{"formula": "W", "sg": "Pm-3n", "case": "Cl trapped at a vacancy, the lowest of the inequivalent W sites, vacancies in equilibrium, under 1 bar each of HCl and H2, if no compound forms", "xc": "RPBE on rescaled r2SCAN geometries", "remark": "not checked against measurements", "log10 of the solubility in Cl atoms per host atom (100 °C)": -80.4, "log10 of the solubility in Cl atoms per host atom (400 °C)": -46.5, "log10 of the solubility in Cl atoms per host atom (800 °C)": -30.7}